First-principles data

Within r2SCAN, scandium nitride (Sc₈N₅) in R3̄m, rhombohedral is found to have an E_form of -1.67 eV per atom.

Within r2SCAN+rVV10, the (0001) face of bismuth gold selenide (Bi₃AuSe₂) in P3̄m1, trigonal is found to have a vacuum work function of 5.53 eV.

strontium niobium vanadium nitride (Sr₃₂NbV₇N₃₂) in P1, triclinic was studied in r2SCAN, where its E_form equals -1.10 eV per atom.

Within r2SCAN+rVV10, the (001) surface of AgCdAlTe3 in I-42d is found to have a surface energy σ of 0.44 J/m2.